Mg2HgSe3 (space group Cc), F on Se's site, site 4a at 0.37 0.09 0.12, in the growth that favours it most by r²SCAN+rVV10 with HSE06 band edges -> formation energy for EF in the middle of the band gap 0.98 eV
alpha-quartz SiO2 (space group P3221), K at an interstitial site adjacent to a C substitutional on Si (K_i–C_Si) by HSE06 hybrid DFT -> trap level Et − Ev (2+/+) 0.65 eV, trap depth Ec − Et (2+/+) 7.14 eV, trap level Et − Ev (+/0) 5.38 eV, trap depth Ec − Et (+/0) 2.41 eV
monoclinic AgInSeS (space group Cc), N substitutional on S (N_S) by r²SCAN+rVV10 with HSE06 band edges -> trap level Et − Ev (0/−) 0.54 eV, trap depth Ec − Et (0/−) 0.69 eV
tetragonal cesium lithium mercury telluride (CsLiHgTe2) (space group I-4m2), Ba substitutional on Cs (Ba_Cs), in the growth limit that most favours this defect by r²SCAN+rVV10 with HSE06 band edges -> formation energy (charge +1, Fermi level at VBM) -0.22 eV, formation energy (charge 0, Fermi level at VBM) 1.27 eV, formation energy (charge -1, Fermi level at VBM) 2.87 eV
tetragonal SrAgTeF(101) surface (space group P4/nmm), terminated by Te over AgF by r2SCAN meta-GGA -> γ_surf 0.54 J/m2
rhombohedral K3B6O10Br (space group R3m), native Br interstitial (Br_i) by r²SCAN with HSE06 band edges -> no-phonon line energy for electron trapping by the defect in charge state 0 3.69 eV, relaxation energy E_rel (electron capture, initial charge 0) 1.62 eV, ⟨ħω⟩ (e⁻ capture, initial q = 0) 46 meV, lower bound on the HR factor for electron capture at charge 0 34.9, classical barrier for nonradiative electron capture in the 0 charge state 0.66 eV, emission peak energy for radiative electron capture in charge state 0 2.07 eV
Y0.75Ca0.25TiO3 (space group Pnma), random alloy by r²SCAN+U -> E_f -3.56 eV/atom
monoclinic indium gallium zinc oxide (InGaZnO4) (space group P2/m), N substitutional on O (N_O), modeled as an ordered alloy by HSE06 hybrid DFT (remark: N_O(+4) may not be converged) -> trap level Et − Ev (4+/0) 1.05 eV, trap depth Ec − Et (4+/0) 1.94 eV
orthorhombic Sr5CaAl2O8F2 (space group Fmm2), self-trapped hole (STH) by r2SCAN meta-GGA -> self-trapping energy 0.77 eV, energy level above the valence band maximum 2.23 eV, lattice deformation energy 1.46 eV
FeAl3 (space group P42/mnm), C on Al's site, site 4c at 0 0.5 0, in the growth that favours it most by r²SCAN with HSE06 band edges -> formation energy (charge +1, Fermi level at VBM) 2.75 eV, formation energy (charge 0, Fermi level at VBM) 3.40 eV, formation energy (charge -1, Fermi level at VBM) 4.36 eV
tetragonal uranium cobalt arsenide (UCoAs2) (space group P4/nmm), (101) slab, terminated by As over CoAs by r2SCAN meta-GGA -> mean of the two principal surface stresses (tension positive) 1.5 N/m
MgPd2 (space group Pnma) by r2SCAN meta-GGA -> E_f -0.59 eV/atom
orthorhombic strontium copper oxide (Sr2Cu3O5) (space group Cmmm), (100) slab, terminated by Sr2Cu3O5 over Sr2Cu3O5 by r2SCAN meta-GGA -> outward relaxation of surface O atoms relative to the slab center -0.01 angstrom, outward relaxation of surface Cu atoms relative to the slab center -0.08 angstrom, outward relaxation of surface Sr atoms relative to the slab center -0.06 angstrom
RhGeTe (space group Pbca), O on Te's site, in the growth that favours it most by r²SCAN with HSE06 band edges -> formation energy for EF in the middle of the band gap 2.81 eV
orthorhombic strontium magnesium nitride (Sr2MgN2) (space group Ibam), (010) slab, terminated by Sr over N, from the bulk band edges by HSE06 hybrid DFT -> valence band maximum below the vacuum level 2.44 eV
NbV3Te8 (space group Cm) by r²SCAN+rVV10 -> E_exf per unit area 20.8 meV Å⁻², per-atom exfoliation energy 80 meV per atom, exfoliation energy from a more stable stacking 21.3 meV Å⁻², single-layer electronic density of states at the Fermi energy 0.28 per eV per atom, single-layer band overlap 0.10 eV
gallium nitride (GaN), In substitutional on Ga adjacent to a F substitutional on N (In_Ga–F_N) by HSE06 hybrid DFT -> E_bind (F_N (q = +2) + In_Ga (q = 0) → (F_N–In_Ga) (q = +2), > 0 is attractive) 0.10 eV, E_bind (F_N (q = 0) + In_Ga (q = 0) → (F_N–In_Ga) (q = 0), > 0 is attractive) 0.76 eV
monoclinic hafnium zirconium oxide (HfZrO4) (space group Pc), Ti substitutional on Hf adjacent to a Mg substitutional on Hf (Ti_Hf–Mg_Hf), modeled as an ordered alloy by PBE0 (remark: the host may rearrange around Mg_Hf–Ti_Hf(+2); the host may rearrange around Mg_Hf–Ti_Hf(+1)) -> trap level Et − Ev (2+/+) 0.85 eV
orthorhombic intermetallic RhBi3(100) surface (space group Pnma), terminated by Bi over Bi, RhBi and Bi by r²SCAN+rVV10 -> γ_surf 0.56 J/m2
Lu2Ru0.25Ti1.75O7 (space group Fd-3m), chemically disordered alloy by HSE06 hybrid DFT (remark: The cell didn't keep the structure that is given, since the atoms of one kind of site moved 0.18 Å together, so its values are those of a distorted form) -> calculated band gap Eg 2.46 eV
orthorhombic titanium gallium carbide (Ti3GaC) (space group Cmcm), (021) slab, terminated by a half layer of Ti over Ti by r2SCAN meta-GGA -> workfunction 3.64 eV
tetragonal intermetallic LaAu2In2(101) surface (space group I4/mmm), terminated by a half layer of La over In by r2SCAN meta-GGA -> mean of the two principal surface stresses (tension positive) 0.4 N/m
AlSb0.491P0.509 (space group F-43m), random alloy by HSE06 hybrid DFT -> calculated band gap Eg 1.67 eV
tetragonal silver zinc aluminum telluride (AgZn2AlTe4) (space group I-42m), Ag-on-Zn antisite defect (Ag_Zn), in the growth limit that most favours this defect by r²SCAN+rVV10 with HSE06 band edges -> formation energy (charge 0, Fermi level at VBM) 0.74 eV, formation energy (charge -1, Fermi level at VBM) 0.91 eV